Task: estimate the r²SCAN+rVV10 result for HgBe7Te8 [Pm].
Answer: volume 24 Å³/atom

Task: estimate the r²SCAN+U result for O9 Ti7 [C2/m, No. 12].
Answer: density 4.64 g/cm³ and energy above competing phases 28 meV/atom

Q: What does hybrid DFT (HSE06) give for Gd1 H3 Lu2 O3 [P-6, No. 174]?
A: The volume is 10 Å³/atom.

Q: What does DFT (r2SCAN) give for Be1 Ir10 Zn9 [Cm, No. 8]?
A: The volume is 14 Å³/atom.

Task: estimate the r²SCAN+U result for elpasolite Cs2KCrF6 (remark: the magnetic order is undecided).
Answer: net magnetic moment 0.3 μB/atom

Q: What does DFT (r2SCAN) give for a (321)-oriented surface of Hg12 Mg17 [I-43m, No. 217] (remark: perhaps lowered by a distortion)?
A: The surface energy is 0.7 J/m2.

Task: estimate the hybrid DFT (HSE06) result for Ge1 Ni1 O3 [R-3, No. 148].
Answer: theoretical band gap 4.8 eV

Q: What does DFT (r2SCAN) give for the (0001) surface of BiPt2Te3 [P-3m1] (slab: large)?
A: The adsorption energy of C by r2SCAN is 4.81 eV, the adsorption energy of CH3 by r2SCAN is 0.97 eV and the adsorption energy of C less that of CH3 by r2SCAN is 3.84 eV.